{"compound": "CsErZnTe3", "space_group": "Cmcm", "method": "r2SCAN+rVV10", "mean Bader basin volume (Cs) [Å³]": 38.8, "mean Bader basin volume (Er) [Å³]": 16.7, "mean Bader basin volume (Zn) [Å³]": 16.3, "mean Bader basin volume (Te) [Å³]": 46.2}
{"compound": "GaSe", "space_group": "C2/m", "method": "r2SCAN+rVV10", "mean Bader basin volume (Ga) [Å³]": 16.7, "mean Bader basin volume (Se) [Å³]": 32.7}
{"compound": "RhIrCu", "space_group": "P6_3mc", "method": "r2SCAN", "mean Bader basin volume (Rh) [Å³]": 13.9, "mean Bader basin volume (Ir) [Å³]": 15.1, "mean Bader basin volume (Cu) [Å³]": 11.0}
{"compound": "Y4Ni3MnO12", "space_group": "P-1", "method": "r2SCAN+U", "mean Bader basin volume (Y) [Å³]": 11.8, "mean Bader basin volume (Ni) [Å³]": 7.7, "mean Bader basin volume (Mn) [Å³]": 6.5, "mean Bader basin volume (O) [Å³]": 11.5}